dissociative electron attachment to gas-phase ReBr yielding Br⁻ and Re
functional: CCSD(T)//ωB97X-D3(BJ)
remark: not checked against measurements; a ground state's spin is unsure
0 K thermochemical threshold energy: -0.75 eV

gas-phase dissociative electron attachment e⁻ + SiHEt2 → SiHEt⁻ + C2H5
functional: PBE0-D3(BJ)//ωB97X-D3(BJ)
remark: not checked against measurements
0 K thermochemical threshold energy: 1.76 eV

the gas-phase dissociative electron attachment e⁻ + Pd(allyl)2 → Pd(allyl)⁻ (rearranged) + allyl
functional: r2SCAN-D4//ωB97X-D3(BJ)
remark: not checked against measurements
0 K thermochemical threshold energy: 2.01 eV

gas-phase ion-pair dissociation e⁻ + InH2 → InH⁺ + H⁻ + e⁻
functional: CCSD(T)//ωB97X-D3(BJ)
remark: not checked against measurements
0 K thermochemical threshold energy: 8.67 eV

gas-phase ion-pair formation e⁻ + SiMeF2 → SiMeF⁺ + F⁻ + e⁻
functional: r2SCAN-D4//ωB97X-D3(BJ)
remark: not checked against measurements
0 K thermochemical threshold energy: 10.71 eV

gas-phase ion-pair dissociation e⁻ + HfHF2 → HfHF⁺ + F⁻ + e⁻
functional: PBE0-D3(BJ)//ωB97X-D3(BJ)
remark: not checked against measurements
0 K thermochemical threshold energy: 10.87 eV

gas-phase ion-pair formation e⁻ + AsEt2 → AsEt⁻ + C2H5⁺ + e⁻
functional: ωB97M-V//ωB97X-D3(BJ)
remark: not checked against measurements
0 K thermochemical threshold energy: 9.63 eV

the gas-phase dissociative electron attachment e⁻ + Zr(MeCp)Me(OMe) → Zr(MeCp)Me⁻ + OCH3
functional: ωB97M-V//ωB97X-D3(BJ)
remark: not checked against measurements; a ground state's spin is unsure
0 K thermochemical threshold energy: 4.79 eV

gas-phase dissociative ionization e⁻ + nBuSH → CH2CH2SH⁺ (rearranged) + C2H5 + 2 e⁻, parent molecule: 1-butanethiol
functional: ωB97M-V//ωB97X-D3(BJ)
remark: not checked against measurements
0 K thermochemical threshold energy: 10.33 eV

the gas-phase dissociative ionization e⁻ + Ru(PhEt)(dmbd) → Ru(dmbd)⁺ + PhEt + 2 e⁻, PhEt: ethylbenzene, dmbd: 2,3-dimethylbutadiene
functional: B2GP-PLYP-D3(BJ)//ωB97X-D3(BJ)
remark: not checked against measurements
0 K thermochemical threshold energy: 9.75 eV

appearance of I⁺ from gaseous CCl2I under electron impact (co-products: CCl2 + 2 e⁻)
functional: CCSD(T)//ωB97X-D3(BJ)
remark: not checked against measurements
0 K thermochemical threshold energy: 11.79 eV

gas-phase dissociative electron attachment e⁻ + SiPh(OMe) → SiPh⁻ + OCH3
functional: PBE0-D3(BJ)//ωB97X-D3(BJ)
remark: not checked against measurements
0 K thermochemical threshold energy: 3.10 eV

process e⁻ + RuCl2(OH) → RuCl2 + OH⁻ (dissociative attachment, gas phase)
functional: PBE0-D3(BJ)//ωB97X-D3(BJ)
remark: not checked against measurements; a ground state's spin is unsure
0 K thermochemical threshold energy: 0.87 eV

reaction MoI2(g) + e⁻ → MoI⁻(g) + I(g)
functional: ωB97M-V//ωB97X-D3(BJ)
remark: not checked against measurements
0 K thermochemical threshold energy: 1.07 eV

process e⁻ + GeH(OH)2 → GeH(OH) + OH⁻ (dissociative attachment, gas phase)
functional: r2SCAN-D4//ωB97X-D3(BJ)
remark: not checked against measurements
0 K thermochemical threshold energy: 1.25 eV

gas-phase dissociative ionization e⁻ + SnMeCl2 → SnMeCl⁺ + Cl + 2 e⁻
functional: CCSD(T)//ωB97X-D3(BJ)
remark: not checked against measurements
0 K thermochemical threshold energy: 11.05 eV

neutral loss of CO on electron ionization of gaseous NbCl5(CO) (products: NbCl5⁺ + CO + 2 e⁻)
functional: ωB97M-V//ωB97X-D3(BJ)
remark: not checked against measurements
0 K thermochemical threshold energy: 10.50 eV

gas-phase ion-pair dissociation e⁻ + MoH(CO)5 → Mo(CO)5⁺ + H⁻ + e⁻
functional: r2SCAN-D4//ωB97X-D3(BJ)
remark: not checked against measurements
0 K thermochemical threshold energy: 9.31 eV

electron-impact dissociative attachment of C2F5Br gas forming CF2BrCF2 and F⁻, parent molecule: bromopentafluoroethane
functional: ωB97M-V//ωB97X-D3(BJ)
remark: not checked against measurements
0 K thermochemical threshold energy: 1.96 eV

the gas-phase ion-pair formation e⁻ + Ru(CO)2(PH3) → Ru(CO)2⁻ + PH3⁺ + e⁻
functional: ωB97M-V//ωB97X-D3(BJ)
remark: not checked against measurements
0 K thermochemical threshold energy: 10.01 eV

appearance of F⁺ from gaseous C2F5COF under electron impact (co-products: CF3CF2CO + 2 e⁻), parent molecule: pentafluoropropionyl fluoride
functional: r2SCAN-D4//ωB97X-D3(BJ)
0 K thermochemical threshold energy: 22.54 eV

the gas-phase dissociative electron attachment e⁻ + MoCl3Br → MoCl2Br⁻ + Cl
functional: r2SCAN-D4//ωB97X-D3(BJ)
remark: not checked against measurements
0 K thermochemical threshold energy: 1.28 eV

reaction MoH(CO)3(g) + e⁻ → Mo(CO)3⁻(g) + H(g)
functional: B2GP-PLYP-D3(BJ)//ωB97X-D3(BJ)
remark: not checked against measurements
0 K thermochemical threshold energy: 0.17 eV

the gas-phase ion-pair formation e⁻ + Ga(O)Me → GaO⁻ + CH3⁺ + e⁻
functional: CCSD(T)//ωB97X-D3(BJ)
remark: not checked against measurements
0 K thermochemical threshold energy: 10.14 eV

gas-phase ion-pair formation e⁻ + WEtF5 → WEtF4⁺ + F⁻ + e⁻
functional: B2GP-PLYP-D3(BJ)//ωB97X-D3(BJ)
remark: not checked against measurements
0 K thermochemical threshold energy: 9.07 eV

electron-impact dissociative attachment of IrHCl gas forming IrH and Cl⁻
functional: CCSD(T)//ωB97X-D3(BJ)
remark: not checked against measurements
0 K thermochemical threshold energy: -0.20 eV

gas-phase ion-pair formation e⁻ + ZnCl(dmae) → Zn(dmae)⁺ + Cl⁻ + e⁻, dmae: 2-dimethylaminoethoxo
functional: r2SCAN-D4//ωB97X-D3(BJ)
remark: not checked against measurements
0 K thermochemical threshold energy: 7.78 eV

gas-phase dissociative electron attachment e⁻ + BH(NHMe)2 → BH(NHMe)⁻ + NHMe
functional: ωB97M-V//ωB97X-D3(BJ)
remark: not checked against measurements
0 K thermochemical threshold energy: 5.31 eV

appearance of Cl⁺ from gaseous ZrCl2 under electron impact (co-products: ZrCl + 2 e⁻)
functional: CCSD(T)//ωB97X-D3(BJ)
remark: not checked against measurements; a ground state's spin is unsure
0 K thermochemical threshold energy: 18.35 eV

gas-phase dissociative electron attachment e⁻ + Ir(NMe2) → Ir⁻ + NMe2
functional: ωB97M-V//ωB97X-D3(BJ)
remark: not checked against measurements
0 K thermochemical threshold energy: 1.34 eV

Au⁺ + PH3 + 2e⁻ product channel in the electron ionization of gas-phase Au(PH3)
functional: r2SCAN-D4//ωB97X-D3(BJ)
remark: not checked against measurements
0 K thermochemical threshold energy: 10.78 eV

gas-phase OH⁺ formation via e⁻ + Co(OH)2 → Co(OH) + OH⁺ + 2e⁻
functional: PBE0-D3(BJ)//ωB97X-D3(BJ)
remark: not checked against measurements
0 K thermochemical threshold energy: 17.19 eV